Calculated properties

Within r2SCAN+rVV10, from the optical spectrum, TaHg₄Cl₆ in Ama2, no. 40 is found to have a Drude plasma energy ħω_p of 3.84 eV. Al₃InBa in I4mm, no. 107 was studied in r2SCAN, from the optical spectrum, where its Drude plasma energy ħω_p equals 3.88 eV. 3R-Nb₂CS₂ was studied in r2SCAN, from the optical spectrum, where its Drude plasma energy ħω_p equals 3.98 eV. Within r2SCAN+rVV10, from the optical spectrum, Ru₂ZrMg in Fm3̄m, no. 225 is found to have a Drude plasma energy ħω_p of 5.17 eV. Within PBE, from the optical spectrum, PdMg₂ in Pnma, no. 62 (wavelength: 633, thickness: 10) is found to have a Drude plasma energy ħω_p of 6.37 eV. SnSb₂ in P3̄m1, no. 164 was studied in r2SCAN, from the optical spectrum, where its Drude plasma energy ħω_p equals 9.85 eV. Within r2SCAN, from the optical spectrum, Pt₂KB₂ in Cmcm, no. 63 is found to have a Drude plasma energy ħω_p of 3.45 eV. ThBa₂S₃ in P3̄m1, no. 164 (wavelength: 633, thickness: 200) was studied in PBEsol, from the optical spectrum, where its Drude plasma energy ħω_p equals 2.30 eV. Sn₃CuMg₅ in P3m1, no. 156 was studied in r2SCAN, from the optical spectrum, where its Drude plasma energy ħω_p equals 3.32 eV. Within r2SCAN+rVV10, from the optical spectrum, Y2HgZn3 in P6/mmm (wavelength: 633, thickness: 10) is found to have a Drude plasma energy ħω_p of 4.82 eV. Within PBEsol, from the optical spectrum, CaMg4Pd in Cmcm (wavelength: 532, thickness: 10) is found to have a Drude plasma energy ħω_p of 5.03 eV. Bi₅Hg₂Li₃Na₂ in I4mm, no. 107 was studied in r2SCAN+rVV10, from the optical spectrum, where its Drude plasma energy ħω_p equals 6.92 eV. Within r2SCAN, from the optical spectrum, GaCdLi in Cmcm, no. 63 is found to have a Drude plasma energy ħω_p of 7.49 eV. B2 YZn in Pm-3m was studied in r2SCAN, from the optical spectrum, where its Drude plasma energy ħω_p equals 4.45 eV. GaMg₂N in P6₃/mmc, no. 194 was studied in r2SCAN+rVV10, from the optical spectrum, where its Drude plasma energy ħω_p equals 4.80 eV. Zn₂HgCa₂ in I4/mmm, no. 139 was studied in r2SCAN, from the optical spectrum, where its Drude plasma energy ħω_p equals 5.54 eV. YMgIn in P-62m was studied in r2SCAN, from the optical spectrum, where its Drude plasma energy ħω_p equals 1.69 eV. Within r2SCAN, from the optical spectrum, AlZn in P4/mmm, no. 123 is found to have a Drude plasma energy ħω_p of 12.07 eV. Sr4Pt3 in P4/mmm was studied in r2SCAN, from the optical spectrum, where its Drude plasma energy ħω_p equals 2.16 eV. Within r2SCAN, from the optical spectrum, Re₂LuSi₂ in I4/mmm, no. 139 is found to have a Drude plasma energy ħω_p of 5.26 eV. Within r2SCAN, from the optical spectrum, PbIn₆Te₂ in I4mm, no. 107 is found to have a Drude plasma energy ħω_p of 4.58 eV. CuPt₇Zr₄Sc₄ in P4/mmm, no. 123 (wavelength: 633, thickness: 10) was studied in PBEsol, from the optical spectrum, where its Drude plasma energy ħω_p equals 4.56 eV. Within r2SCAN+rVV10, from the optical spectrum, Ga₄NiYGe₂ in R3̄m, no. 166 is found to have a Drude plasma energy ħω_p of 3.81 eV. TaCa₂ON₂ in P3̄m1, no. 164 was studied in r2SCAN+rVV10, from the optical spectrum, where its Drude plasma energy ħω_p equals 3.90 eV. Co₂LaB₂ in I4/mmm, no. 139 (wavelength: 633, thickness: 10) was studied in r2SCAN, from the optical spectrum, where its Drude plasma energy ħω_p equals 3.83 eV. Within r2SCAN, from the optical spectrum, atokite (SnPd₃) is found to have a Drude plasma energy ħω_p of 2.17 eV. Sn₂Cd₂Ba in I4/mmm, no. 139 was studied in r2SCAN, from the optical spectrum, where its Drude plasma energy ħω_p equals 5.44 eV. Co₂ScSi₂ in I4/mmm, no. 139 was studied in r2SCAN, from the optical spectrum, where its Drude plasma energy ħω_p equals 4.13 eV. Within r2SCAN, from the optical spectrum, TlTiS2 in R-3m (wavelength: 633, thickness: 10) is found to have a Drude plasma energy ħω_p of 4.04 eV. AgPt₅P in P4/mmm, no. 123 was studied in r2SCAN, from the optical spectrum, where its Drude plasma energy ħω_p equals 5.54 eV. In₃SbTe₂ in P3̄m1, no. 164 was studied in r2SCAN, from the optical spectrum, where its Drude plasma energy ħω_p equals 5.63 eV. Within r2SCAN+rVV10, from the optical spectrum, Au₂Mg₂Ba₃Te₂ in R3̄m, no. 166 is found to have a Drude plasma energy ħω_p of 2.29 eV.